Q: What does optB88-vdW//rev-vdW-DF2 give for the formation of Rh(CH2CHCH2)2* and CH2CHCH2* from Rh(CH2CHCH2)3* on the (211) facet of Rh already carrying 2.2 CH2CHCH2* per nm² (in-plane cell area 1.78 nm²) (remark: the same calculation in rev-vdW-DF2 missed its lab check on clean surfaces' barriers; no saddle, as the path falls straight to the products)?
A: The energy barrier of the proposed pathway from the adsorbed reactant is 0.03 eV and the E_a,app along the proposed path (gas-phase reactant as reference) is -2.00 eV.

Q: What does r2SCAN+rVV10//rev-vdW-DF2 give for the reaction Al(N(CH3)2)(EtCp)* → Al(N(CH3)2)* + (EtCp)* on Al-terminated NiAl(100) (remark: the same calculation in rev-vdW-DF2 missed its lab check; an adsorbate's ring lies on the surface, and has nearly left its metal; the barrier may be far too high, as the top wasn't joined to the reactant; no saddle, as the path falls straight to the products)?
A: The energy barrier of the proposed pathway from the adsorbed reactant is 0.80 eV.